First-principles data

1. Mo(N(CH3)2)4(NH2)* → Mo(N(CH3)2)4* + NH2* over Mo/N-terminated β-Mo2N(001): harmonic transition-state theory on optB88-vdW//rev-vdW-DF2 (remark: the same calculation in rev-vdW-DF2 missed its lab check on barriers) log10 of the forward rate constant in s⁻¹ (200 °C) 4.1, log10 of the forward rate constant in s⁻¹ (300 °C) 5.7, log10 of the forward rate constant in s⁻¹ (400 °C) 6.9, log10 of the backward rate constant in s⁻¹ (300 °C, per site at unit coverages) 5.8
2. α-Al2O3(0001) (hydroxylated, bridging OH: 15.3 nm⁻²), band of the wag of CH2 bonded to C and Ru (mixed with the bend of OH bonded to two Al; 2 modes per cell) at the reacting site after the step Ru(dmbd)(CO)3 → Ru(dmbd)(CO)2* + CO (dmbd = 2,3-dimethylbutadiene), 1.4 nm² supercell: r²SCAN+rVV10 (remark: not checked against measurements; the product may have lower forms) infrared intensity (per cell, field normal to the surface) 12 km/mol
3. hexagonal gallium nitride, phosphorus-phosphorus pair (PN–PN), charge +1, spin 1/2, about Cs symmetry, nucleus: P with 4 Ga at 2.23 to 2.29 Å, part of the defect and with the most spin, mean of 2 alike: HSE (remark: this charge is never the stable one; the isotropic part lacks core polarization) principal ³¹P hyperfine value (smallest in size) 31.6 MHz, principal ³¹P hyperfine value (middle in size) 34.8 MHz, principal ³¹P hyperfine value (largest in size) 393 MHz
4. zircon-type hafnium silicate, gadolinium atom occupying a silicon lattice site (GdSi): DD-RSH-CAM (remark: a charge may not be stable; this method missed its lab check on levels) zero phonon line (electron capture at charge 0) 5.90 eV, relaxation energy (electron capture at charge 0) 1.81 eV, mean phonon energy (electron capture at charge 0) 92 meV, lower bound on the Huang Rhys factor (electron capture at charge 0) 19.7, classical barrier to nonradiative capture (electron capture at charge 0) 2.32 eV, emission peak if radiative (electron capture at charge 0) 4.09 eV
5. MFM capacitor at V = 0 (film: Pca21 HfO2 (001), both electrodes: Mo (110)), 8 cation planes thick, bcc Mo strained to fit the film, abrupt single-domain model, polarization counted from cubic fluorite, with 1/2 O added and 1/2 H added for each outermost cation at its top interface, polarized away from the top interface: LDA on r²SCAN+rVV10 geometries (remark: the same calculation in HSE06 missed its lab check) electron barrier (interface that the polarization points away from) 1.56 eV, electron barrier (interface that the polarization points toward) 1.99 eV, hole barrier (interface that the polarization points away from) 2.75 eV, hole barrier (interface that the polarization points toward) 2.32 eV
6. reaction AlCpI2* → AlI2* + (Cp)* on Al/Ir-terminated IrAl(110): RPBE//rev-vdW-DF2 (remark: an adsorbate's ring lies on the surface, and has nearly left its metal; further bonds break past the saddle) activation barrier from the adsorbed reactant 0.71 eV
7. alpha-quartz silica in P3221, trigonal, tin-boron pair (SnSi–BSi), minimum-energy configuration at every charge state: DD-r²SCAN (remark: the supercell may bias an open shell's anisotropy; not checked against measurements) lowest principal value of the elastic dipole (positive if it expands the crystal) (charge 0) -4.8 eV, middle principal value of the elastic dipole (positive if it expands the crystal) (charge 0) 0.1 eV, highest principal value of the elastic dipole (positive if it expands the crystal) (charge 0) 4.1 eV
8. solid Zr(C12H28N2Si2)2 (C12H28N2Si2 has SMILES C[Si](C)(C)[N-]C1CCCCC1[N-][Si](C)(C)C), molecular P31 phase with a 3-formula-unit primitive cell: rev-vdW-DF2 (remark: this method missed its lab check on differences between like compounds; this functional's sublimation energies depend on the pseudopotentials) static sublimation energy (no vibrations) 147.3 kJ/mol, sublimation enthalpy at 298 K (estimated as the static energy minus 2RT) 142.3 kJ/mol, energy to separate the crystal into unrelaxed molecules 151.0 kJ/mol, energy change of a free molecule on relaxing from its shape in the crystal -3.7 kJ/mol
9. S(O)2(OH)(OOH) + Ge(OH)(GeH3)3 → H2SO4 + Ge(OH)(GeH3)2(OGeH3) (in water), 1 M undissociated species in pure water, implicit solvent only: LC-ωPBE-D3(BJ)/SMD//B3LYP-D4 (remark: checked against only a few measurements) Gibbs energy of reaction at 25 °C -387.2 kJ/mol
10. SiH2I2* → SiHI2* + H* step on CsCl-type RuSi(110) with Ru/Si termination and a PF3 precoverage of 3.1 nm⁻², 0.97 nm² surface supercell: r²SCAN+rVV10//rev-vdW-DF2 (remark: the same calculation in rev-vdW-DF2 missed its lab check on clean surfaces' barriers; the clean surface's value is doubtful) energy of the transition state less that on the clean surface, both relative to the gas 0.90 eV
11. interstitial hydrogen close to the interface of o-Hf0.5Zr0.5O2(100) with amorphous Al2O3, within amorphous Al2O3, 0.1 Å off interface 1, attached to 1 O in charge state q = +1, to 2 Al in charge state q = -1: TASK (remark: one site in one model; a metastable level in HSE06; the H stays a proton, with its electrons on the stack's own atoms; its depth differs with its charge; the same calculation in HSE06 missed its lab check) transition level above valence band of orthorhombic Hf0.5Zr0.5O2 (0/-1) 2.01 eV
12. silicon-I, lithium-platinum pair (Li_i–Pt_Si), spin-polarized, total moment 1 μB at charge state 0 and 2 μB at charge state -1: HISS (remark: the spin is unsure; such values missed their lab check) vertical emission energy if radiative (electron capture at charge 0) 0.24 eV, vertical photoionization energy (electron release from charge -1) 0.48 eV, vertical emission energy if radiative (hole capture at charge -1) 0.94 eV, vertical photoionization energy (hole release from charge 0) 1.18 eV
13. aqueous cleavage of the Si-O bond of Si(OH)3-OB(OH)3⁻ (a cluster model of borosilicate glass) by H3PO4 with H3O⁺, 3 additional explicit water molecules, 1 M preassociated etchant, associative pathway: LC-ωPBE-D3(BJ)/SMD//B3LYP-D4 (remark: this method missed its lab check) Gibbs energy barrier at 25 °C (largest rise from the reactants or any minimum reached first) 58.3 kJ/mol, log10 of the Eyring rate per bond in s⁻¹ (25 °C, 1 mol/L of preassociated etchant) 2.6
14. AlN(0001) with 0.75 F per top-layer Al atom, surface Al atom (bonded to F and 3 N; 1.7 Å below the adsorbate-free surface's top heavy atom; one of 2 alike) beside intact adsorbed ZrCl4, areal coverage of 1.00 per square nanometer: r²SCAN on r²SCAN+rVV10 geometries (remark: the slab has an unscreened polarization field; a bond of the surface opens) Bader charge of Al (ground state) 2.43 e, Bader charge of Al (with the core hole, counting its charge) 2.77 e, range of the initial-state Al 2p3/2 shifts over the like atoms (highest less lowest) 0.54 eV
15. adsorbed CF2 on a bare monoclinic ZrO2 (001) surface, 0.93 intact molecules per nm²: r²SCAN+rVV10 (remark: the surface is metastable, as it has a lower form; at best metastable, as a reacted form is lower in r2SCAN+rVV10; a bond of the surface opens) shortest bond from adsorbate F to surface Zr 2.47 Å, shortest bond from adsorbate C to surface Zr 2.23 Å, shortest bond from adsorbate C to surface O 1.41 Å, largest change in C-F bond length on adsorption 0.120 Å
16. bare bixbyite Y2O3(111), O atom (in C5HF6O2; bonded to C, and to Y of the surface) of reacted hexafluoroacetylacetone (enol) (split into C5HF6O2 (on Y) and H (on O)), coverage 0.52 per nm²: r²SCAN ΔSCF on r²SCAN+rVV10 geometries (remark: its lab check passed, but had no case like this; other products may be lower) initial-state part of the O 1s shift (relative to the substrate's own line) 2.91 eV